Simulation summary

An O atom (bonded to 3 Ga; 3.09 Å from the defect) at an O vacancy (charge 0; the missing O was bonded to 4 Ga; nearest metals Ga at 1.9 Å, Ga at 1.9 Å, Ga at 2.4 Å, Ga at 2.8 Å and Ga at 3.1 Å) in amorphous oxide of In and Ga in the atomic ratio 1:5 was studied in r2SCAN (remark: such values missed their lab check; a learned potential made the glass; includes a lasting rearrangement of the glass), where its ¹⁷O quadrupole coupling constant (C_Q) equals 5.51 MHz and its EFG asymmetry parameter η equals 0.44.
Within RPBE at r²SCAN's lattice, B on Al's site next to S on N's site in wurtzite AlN (P63mc) (charge +1, Cs symmetry) is found to have a ⟨d(B–N)⟩ over 3 N neighbors of the defect B of 1.603 Å.